First-principles data

Calculations on an O atom (bonded to C and Ti) of intact adsorbed Ti(OiPr)4 on bare α-Al2O3(0001) (coverage 0.73 per nm²) with r2SCAN on r2SCAN+rVV10 geometries yield a Bader effective charge of oxygen in the ground state of -1.09 e, a final-state Bader charge of O, including the core-hole charge of -0.69 e and an adsorbate Bader electron gain in the core-hole state (overstates charge transfer) of 0.28.
Calculations on an O atom (in C4H11OSi; bonded to C and Si; accepting 2 H bonds from O) of the adsorbed product of the step O-H* + SiMe3(OEt) → O-SiMe2(OEt)* + CH4 on hydroxylated α-cristobalite SiO2(101) (single silanols, 4.9 OH/nm²) (0.61 nm⁻² coverage) with r2SCAN on r2SCAN+rVV10 geometries (remark: the product may have lower forms) yield a Bader effective charge of oxygen in the ground state of -1.38 e, a final-state Bader charge of O, including the core-hole charge of -0.80 e and an adsorbate Bader electron gain in the core-hole state (overstates charge transfer) of 0.12.
With r2SCAN on r2SCAN+rVV10 geometries, we obtain for an O atom (in C9H17HfN2O3; bonded to 2 O) of the adsorbed product of the step O-Hf(C5H5)(NMe2)2* + O3 → O-Hf(C5H5)(NMe2)(NMeCH2-OOOH)* (earlier: HfCp(NMe2)3 binds at O-H and loses NMe2 as HNMe2) on hydroxyl-covered monoclinic HfO2(-111) with OH densities of 2.3 nm⁻² (terminal) and 2.3 nm⁻² (bridging) (0.76 nm⁻² coverage) (remark: the product may have lower forms; less sure, as electrons probably drifted into a level that the hole pulls down) a final-state Bader charge of O, including the core-hole charge of 0.03 e and an adsorbate Bader electron gain in the core-hole state (overstates charge transfer) of 0.26.
Calculations on Hf substituting for Ga in GaInO4Zn [P2/m, No. 10] (net charge +1, row-wise ordering of Ga and Zn atoms) with r²SCAN yield a net Bader charge of one oxygen atom located 1.9 Å from the centre of the defect of -1.29 e, an average net Bader charge of 3 oxygen atoms at a distance of 2.0 Å from the defect centre of -1.31 e, a net Bader charge of one oxygen atom located 2.2 Å from the centre of the defect of -1.33 e, a net Bader charge of one gallium atom located 3.2 Å from the centre of the defect of 1.92 e, an average net Bader charge of 2 zinc atoms at a distance of 3.3 Å from the defect centre of 1.32 e and an average net Bader charge of 2 gallium atoms at a distance of 3.4 Å from the defect centre of 1.93 e.